formula; space group; method; result
hexagonal GeHf2Mn3 (11-22) surface; P63/mmc; r2SCAN; γ_surf 1.96 J/m^2
triclinic Cu3Mo2O9; P-1; r2SCAN; "G-modulus 25 GPa; elastic modulus 65 GPa"
hexagonal Ge3LaV; P63/mmc; PBEsol; volume per atom 18.7 Å^3/atom
rhombohedral GaMn; R-3m; r2SCAN; net magnetization 0.00 Bohr magnetons per atom